DFT results

When an O atom (bonded to 1 Ga and 2 Zn; 3.22 Å from the defect) at an O vacancy (charge 0; the missing O was bonded to 1 Ga and 3 Zn; nearest metals Ga at 1.6 Å, Zn at 1.6 Å, Zn at 2.1 Å, Zn at 2.4 Å and Ga at 3.4 Å) in amorphous InGaZnO_x (In/Ga/Zn molar ratio 1/3/6) is calculated with LAK on r2SCAN geometries (remark: such values missed their lab check; a learned potential made the glass), the quadrupole coupling C_Q of ¹⁷O is 4.54 MHz.
When an N vacancy with added H near the interface of Si3N4 on the polar faces of Al0.25Ga0.75N (1.2 Å into the amorphous Si3N4 from interface 1, the metal face, (0001), of Al0.25Ga0.75N against Si3N4) is calculated with HISS (remark: one site in one model; shallow levels aren't counted; the passivant doesn't stay bonded at the defect; its depth differs with its charge), the stable charge with the Fermi level at the VBM of Al0.25Ga0.75N is 4 e and the stable charge with the Fermi level at the CBM of Al0.25Ga0.75N is 0.00 e.
When a C atom (bonded to H, 2 C and Mg; C-C 1.42 Å, C-Mg 2.36 Å; one of 5 alike) of intact adsorbed MgCp2 on amorphous Al2O3 with 7.2 F per nm² (coverage 0.90 per nm²) is calculated with HSE06 ΔSCF on r2SCAN+rVV10 geometries (remark: its lab check passed, but had no case like this; one small patch, and a learned potential made the glass; the surface is metastable, as it has a lower form; partly dissociated, with a bond stretched by over 18%; a bond of the surface opens), the core-level C 1s binding energy (from the vacuum level of the adsorbate-free surface, calibrated to one measured line) is 290.29 eV.
We ran HSE06 on vanadium at a substitutional site in germanium-I (at the measured lattice, charge -1, spin 1, about Td symmetry, nucleus: Ge with 4 Ge at 2.45 Å, 8.0 Å from the atom with the most spin, mean of 12 alike) (remark: the isotropic part lacks core polarization) and found that its isotropic ⁷³Ge hyperfine coupling a is 0.73 MHz and its axial ⁷³Ge hyperfine coupling b (A∥ = a + 2b) is 0.08 MHz.
When an In atom (bonded to 5 O; 2.91 Å from the defect) at interstitial H (charge +1; as a hydroxyl; nearest metals In at 2.6 Å, In at 2.7 Å, In at 2.8 Å, In at 2.9 Å and Ga at 3.1 Å) in amorphous In-Ga-Zn oxide (In:Ga:Zn = 4:2:3) is calculated with r²SCAN (remark: not checked against measurements; a learned potential made the glass; without the cell's charged background, about 0.2 eV higher per unit of positive charge; with the core hole its sign may differ), the initial-state In 1s binding-energy shift (relative to its element's mean in the defect-free film) is 0.24 eV and the initial-state In 1s binding-energy shift (relative to the same atom without the defect) is 0.04 eV.
When Sr/1T-PtS2 monolayer with one upper-face S monovacancy (one Sr atom, no substrate) (adsorbed from below) is calculated with r2SCAN+rVV10 (remark: this method missed its lab check), the height above the sheet's mid-plane is -2.95 Å.
When HBr attack on a GaCl2(H2O)-AsH2 cluster representing GaAs with Ga–As bond rupture in aqueous medium (3 additional explicit water molecules, 1 M preassociated etchant, incoming ligand binds to the metal first) is calculated with r2SCAN-D4/SMD//B3LYP-D4 (remark: this method missed its lab check; the metal has fewer neighbors than in many solids, so may react far more easily than its film; the metal may hold too few waters; ωB97M-V's barriers on metals are below measured ones), the Gibbs energy barrier at 25 °C (largest rise from the reactants or any minimum reached first) is 39.3 kJ/mol and the log10 of the Eyring rate per bond in s⁻¹ (25 °C, 1 mol/L of preassociated etchant) is 5.9.
When the band of the Si-O stretch of OH bonded to Si (mixed with the bend of OH bonded to Si; motion of the slab's own bonds; the lower in wavenumber of 2 such; 2 modes per cell) at the reacting site before the step O-SiMe3* + SiH2(NEt2)2 → O-SiH2(NEt2)* + SiMe3(NEt2) (earlier: SiMe3(NMe2) binds at O-H and loses NMe2 as HNMe2) on hydroxylated α-cristobalite SiO2(101) (single silanols, 4.9 OH/nm²) (computational cell 1.6 nm² in area) is calculated with rev-vdW-DF2 (remark: such values missed their lab check in r2SCAN+rVV10), the harmonic wavenumber (intensity-weighted mean) is 876 cm-1.
When the surface reaction AlI3* → AlI2* + I* on aluminum-terminated Al3Ti(110) precovered with 3.6 CH3CH(CH3)O/nm² (slab area 1.4 × 10⁻¹⁴ cm² per cell) is calculated with harmonic transition-state theory on optB88-vdW//rev-vdW-DF2 (remark: the same calculation in rev-vdW-DF2 missed its lab check on clean surfaces' barriers; the saddle has no imaginary mode on a rigid slab; the layer rearranges into a higher form than its reference, and a lower one may exist; any barrier to entering the layer is left out; may be too fast, as any rise to the separated fragments isn't counted), the log10 of the reaction probability per collision from the gas (300 °C, if the layer doesn't block it) is 0.0.
We ran RPBE//r2SCAN+rVV10 on the ligand transfer O* + CH3COCl → O-CO(CH3)* + Cl*, which hands Cl to a top Zn atom (originally bonded to 3 O) on pristine wurtzite ZnO(10-10) (periodic surface cell, 1.34 nm² in area) (remark: not checked against measurements) and found that its adsorption energy before reaction (negative if bound) is 0.05 eV, its reaction energy (from the separated reactants to the product) is -1.77 eV and its reaction energy (from the separated reactants to the product, at the best site found) is -1.89 eV.
When Rh_Sb in rhombohedral antimony(III) telluride (μ_i = μ_i(pure element) for every species) is calculated with HSE06 (remark: an unsure finite-size correction; a hybrid suits this metal reservoir poorly; not checked against measurements), the formation energy with Fermi level in mid gap is -0.81 eV, the most stable charge with Fermi level in mid gap is 0.00 e and the formation energy with Fermi level at valence band top (charge 0) is -0.81 eV.
We ran LC-ωPBE-D3(BJ)/SMD//B3LYP-D4 on NH2O⁻ attack on a SiH(GeH3)2-GeH3 cluster representing SiGe with Si–Ge bond rupture in aqueous medium (with 3 extra explicit water molecules and 1 M etchant, via an associative route) (remark: this method missed its lab check; ωB97M-V's barriers for Ge and SiGe are far above those from measured etch rates) and found that its Gibbs energy barrier at 25 °C (largest rise from the reactants or any minimum reached first) is 77.9 kJ/mol and its log10 of the Eyring rate per bond in s⁻¹ (25 °C, 1 mol/L of etchant) is -0.8.